the reaction Rh(CH3C(O)CHC(CH2)O)* → Rh* + CH3C(O)CHC(CH2)O* on Rh(211) / rev-vdW-DF2 (remark: the barrier may be far too high, as the path may not begin at the reactant's lowest pose) / Rh-O distance in the transition state (breaking bond) 3.00 Å / magnitude of the transition state's imaginary frequency (rigid slab) 61 cm-1 / net Bader charge on the adsorbate in the transition state -0.72 e / zero-point correction to the forward barrier -0.04 eV